| Formula | Case | Theory | Remark | Fermi-contact hyperfine coupling a for silicon-29 [MHz] | Axial spin-dipolar term b of the ²⁹Si A-tensor (A∥ = a_iso + 2b) [MHz] |
|---|---|---|---|---|---|
| 4H-SiC | C antisite on the Si site adjacent to Cl replacing C, 4H polytype, charge +2, spin 1/2, on the hexagonal site of Si and the quasi-cubic site of C, about Cs symmetry, nucleus: Si with 4 C at 1.88 to 1.94 Å, 3.06 Å from the atom with the most spin, mean of 2 alike | r2SCAN on HSE06 geometries | the isotropic part lacks core polarization | -32.6 | -1.96 |